Simulation summary

Q: What does PET-OMat-S (machine-learned potential) give for a neutral Sr-on-K antisite defect (site 1 of 2) in rhombohedral K2SrSnCl6 (R3, No. 146) (30-atom supercell, referenced to the pure elements)?
A: The defect formation enthalpy ΔH_f is -0.40 eV.

Q: What does r2SCAN give for the (110) face of tetragonal RuPt8 (I4/mmm, No. 139) (5.9 Å thick film)?
A: The specific surface energy is 1.92 J/m².

Task: estimate the HSE06 result for Al3Sc6In2GaN12 (P-1).
Answer: calculated energy gap 2.53 eV

Q: What does LDA give for Sc replacing Co in B2 CoFe (Pm-3m, No. 221) (doped with 12.5% scandium)?
A: The average DOS within approximately ±0.4 eV of the Fermi level is 1.018 states/eV per atom, the spin polarisation of the electronic states near the Fermi level is -59.69 %, the net spin magnetisation per cell is 31.55 Bohr magnetons and the highest spin magnetic moment among all atomic sites is 2.521 Bohr magnetons.

Task: estimate the HSE06 result for the (010) face of orthorhombic Rb2Au2SeTe (Amm2, No. 38) (7.0 Å thick film) (remark: doubtful: the cells may differ in a second way, such as a distortion that only some of them made, so their differences needn't come from the stated change).
Answer: EA 2.43 eV

Q: What does PBEsol give for Bi substituting for Ta in L12 TaCo3 (Pm-3m) (1 in 8)?
A: The energy of substitution is 3.01 eV.

Task: estimate the OFR2 result for orthorhombic ordered Sc0.75Ga0.25N (Pmmm, No. 47).
Answer: calculated largest energy gap near the Fermi level 0.531 eV and calculated energy separation between the highest filled and lowest empty states 0.531 eV

Q: What does r2SCAN give for the (11-20) face of hexagonal ZrPtGe (P6_3mc, No. 186) (8.6 Å thick film)?
A: The average DOS within approximately ±0.2 eV of the Fermi level is 0.449 states/eV per atom.

Task: estimate the rev-vdW-DF2 result for tetragonal PbZnO2 (P4mm, No. 99).
Answer: atomic volume 17.7 Å^3/atom

Q: What does HSE06+D3 give for orthorhombic Au2AlGaS4 (I222, No. 23)?
A: The volumetric mass density is 5.830 g/cm^3, the mean nearest-neighbour (NN) spacing is 2.293 Å, the unit cell dimension a is 6.069 Å, the cell length b is 6.409 Å, the unit-cell parameter c is 9.064 Å and the Al–neighbour distance averaged over the 4 closest atoms is 2.278 Å.

Q: What does PBEsol give for a neutral Ni-on-Hf antisite defect (14-fold site) in trigonal Hf6NiTe2 (P31m, No. 157) (27-atom supercell, referenced to the pure elements)?
A: The defect formation enthalpy ΔH_f is 0.91 eV.

Task: estimate the r2SCAN result for the (110) face of monoclinic RhAuGa3 (C2/m, No. 12) (4.4 Å thick film).
Answer: mean nearest-neighbour (NN) spacing 2.456 Å, film thickness measured between the outermost atomic centers 3.113 Å and minimum interatomic distance 2.384 Å

Q: What does r2SCAN give for the (10-10) face of trigonal Ni6Cu3Sn2Sb (P-3m1, No. 164) (10.8 Å thick film)?
A: The WF is 4.64 eV.

Task: estimate the r2SCAN+SOC result for P substituting for S in Nb5S4 (I4/m) (1 in 12).
Answer: average DOS within approximately ±0.4 eV of the Fermi level 0.467 states/eV per atom

Task: estimate the r2SCAN-L result for a neutral Ti vacancy (site 3 of 4) in Ti3Se5 (P-1) (32-atom cell, Ti-rich) (remark: doubtful: it includes the strain energy of another functional's geometry).
Answer: defect formation enthalpy ΔH_f 3.18 eV

Q: What does optPBE-vdW give for 3R-tantalum disulfide (R3m, No. 160)?
A: The average DOS within approximately ±0.4 eV of the Fermi level is 0.653 states/eV per atom.

Q: What does r2SCAN+SOC give for In replacing Hg in tetragonal HgGaAlTe4 (I-4, No. 82) (on 1 of 5 sublattice sites)?
A: The calculated largest energy gap near the Fermi level is 1.072 eV and the calculated energy separation between the highest filled and lowest empty states is 0.000 eV.

Q: What does HSE03+SOC give for trigonal HfTi2C2N (P3m1, No. 156)?
A: The calculated energy gap is 0.00 eV.

Task: estimate the LDA result for the neutral Ca vacancy in cubic Ra2CaPtO6 (Fm-3m, No. 225) (periodic cell with 40 atoms).
Answer: average DOS within approximately ±0.4 eV of the Fermi level 0.682 states/eV per atom

Task: estimate the BLYP result for orthorhombic Mg3Zr2Ga3 (Pmmm, No. 47).
Answer: average DOS within approximately ±0.4 eV of the Fermi level 0.360 states/eV per atom

Task: estimate the r2SCAN result for orthorhombic ordered Sc0.6Ga0.4N (Immm, No. 71).
Answer: atomic volume 10.7 Å^3/atom

Q: What does vdW-DF-cx give for trigonal manganese(II) fluorosulfate (P-3, No. 147)?
A: The highest spin magnetic moment among all atomic sites is 4.527 Bohr magnetons.

Q: What does BEEF-vdW give for triclinic YCuMoWO8 (P1, No. 1)?
A: The formation energy is -2.26 eV atom⁻¹.

Q: What does rVV10 give for the neutral Se vacancy (site 2 of 4) in orthorhombic Mg2PbSnSe4 (Pmm2, No. 25) (32-atom supercell, referenced to the pure elements) (remark: doubtful: it includes the strain energy of another functional's geometry)?
A: The defect formation enthalpy ΔH_f is 2.21 eV.

Task: estimate the PBEsol+DMFT result for ZrVO4 (P2/c).
Answer: largest long-lived d-shell local moment in the paramagnetic state 0.980 Bohr magnetons and highest instantaneous on-site magnetic moment of the d electrons 1.538 Bohr magnetons

Task: estimate the r2SCAN+rVV10 result for a neutral Ti vacancy (site 2 of 3) in Ti5Mn4Co (P4/mmm) (40-atom cell) (remark: doubtful).
Answer: average DOS within approximately ±0.4 eV of the Fermi level 0.848 states/eV per atom, spin polarisation of the electronic states near the Fermi level -43.21 %, net spin magnetisation per cell 19.27 Bohr magnetons and highest spin magnetic moment among all atomic sites 2.821 Bohr magnetons

Q: What does HSE06 give for the neutral N vacancy in monoclinic MnN2Cl2 (C2/m, No. 12) (periodic cell with 35 atoms) (remark: not the ground state)?
A: The calculated largest energy gap near the Fermi level is 4.587 eV, the calculated energy separation between the highest filled and lowest empty states is 4.587 eV, the net spin magnetisation per cell is 38 Bohr magnetons and the highest spin magnetic moment among all atomic sites is 4.618 Bohr magnetons.

Q: What does r2SCAN+D3(BJ)-ATM give for the neutral Cs self-interstitial in trigonal CsScHgF6 (P312, No. 149) (periodic cell with 27 atoms)?
A: The net spin magnetisation per cell is 1 Bohr magnetons and the highest spin magnetic moment among all atomic sites is 0.206 Bohr magnetons.

Q: What does HSE06 give for a slab model of the (10-10) surface of Sc3RhAl3Sn2 (ca. 12 Å thick, in the ordered crystal's own setting, outermost Sc sites occupied by Lu)?
A: The average DOS within approximately ±0.2 eV of the Fermi level is 0.384 states/eV per atom.

Q: What does PBEsol give for Zr4RuAlC2 (P-6m2)?
A: The elastic tensor component C33 is 261.0 GPa, the elastic tensor component C44 is 77.51 GPa, the Poisson's ratio (Hill) is 0.265, the aggregate compressional wave velocity V_P is 6.327 km/s, the transverse sound velocity v_t of the polycrystalline aggregate is 3.576 km/s and the Debye temperature (elastic) is 469.4 K.

Q: What does HISS give for Ta substituting for Sc in ScNi2Al2 (P4/nmm) (1 in 8)?
A: The average DOS within approximately ±0.4 eV of the Fermi level is 0.440 states/eV per atom.

Q: What does HSE12 give for a slab model of the (010) surface of Rb2NiS2 (ca. 11 Å thick, in the ordered crystal's own setting, outermost S sites occupied by O)?
A: The calculated energy gap is 1.22 eV.